First-principles data

| Formula | Symmetry | System | Theory | Remark | Result | experimental value |
|---|---|---|---|---|---|---|
| rutile germanium dioxide(101) slab | P42/mnm, no. 136 | 12.1 Å thick | DFT (PBE) | - | E_vac − E_VBM 7.2 eV | - |
| trigonal WSSe | P3m1, no. 156 | neutral S_Se (site 4 of 4), 36-atom cell, chemical potentials of the pure elements | PET-MAD-S 1.6 (machine-learned potential) | doubtful: it includes the strain energy of another functional's geometry | E_f -0.6 eV | - |
| C54 titanium digermanide(001) slab | Fddd, no. 70 | 6.6 Å thick | DFT (PBE) | - | surface formation energy 1.5 J/m^2 | - |
| NiTeSe | P3m1 | - | revPBE | - | density of states within about 0.2 eV of the Fermi energy 0.518 states/eV per atom; Fermi velocity averaged over the Fermi surface 4.876 10⁵ m/s | - |
| rhombohedral Pb2SSe(11-20) slab | R-3m, no. 166 | 8.6 Å thick | DFT (PBEsol) | - | EA 3.5 eV | - |
| HfZrC2 | R-3m | Cl substituting for C, 1 in 32 | DFT (PBEsol) | doubtful | substitutional energy 0.3 eV | - |
| MgO | Pm-3n | (001) surface, 3.8 Å film | DFT (PBE) | - | average nearest-neighbour interatomic distance 1.935 Å; z_max − z_min of the slab's atomic positions 2.881 Å; shortest nearest-neighbor distance 1.917 Å | - |
| hexagonal aluminum monosulfide | P63mc, no. 186 | I_S (site 1 of 4), on 1 of 24 sublattice sites | hybrid DFT (HSE06) | - | calculated maximum bandgap in the neighbourhood of the Fermi energy 1.585 eV; calculated E_LUMO − E_HOMO 0.000 eV; maximum site-projected spin moment 0.025 Bohr magnetons | - |
| hexagonal silicon carbide(10-10) slab | P63/mmc, no. 194 | 7.4 Å thick | non-SCC DFTB (tight binding) | - | surface formation energy 1.5 J/m^2 | SiC (hexagonal, P63mc): mean surface energy = 3 J/m² |
| CaC2-type barium peroxide(001) slab | - | 13.8 Å thick | PW91 | - | E_vac − E_VBM 4.2 eV | - |
| PtGe | - | (010) film, about 7 Å thick, with Pd for the outermost Pt | DFT (PBE) | - | WF 4.6 eV | - |
| hexagonal tungsten carbide | - | N_C, on 1 of 18 sublattice sites | DFT (PBE) | - | density of states within about 0.4 eV of the Fermi energy 0.114 states/eV per atom | - |
| zinc-blende aluminum nitride(110) slab | - | 6.2 Å thick | WC | - | E_vac − E_VBM 5.8 eV | AlN (P63mc): ionisation energy = 9.5 eV (air-exposed epitaxial film, unchanged after sputter and anneal, synchrotron ARUPS) |
| trigonal MoWSeTe3 | P3m1, no. 156 | neutral V_Te (site 3 of 3), 24-atom cell, chemical potentials of the pure elements | PET-OMAD-S (machine-learned potential) | doubtful: it includes the strain energy of another functional's geometry | E_f 2.7 eV | - |
| trigonal TiHfCN | P3m1, no. 156 | - | DFT (PBEsol) | - | average volume per atom 11 A^3/atom | - |
| tetragonal MgBaGe(100) slab | P4/nmm, no. 129 | 4.6 Å thick | MACE-MPA-0 (machine-learned potential) | - | surface formation energy 0.5 J/m^2 | - |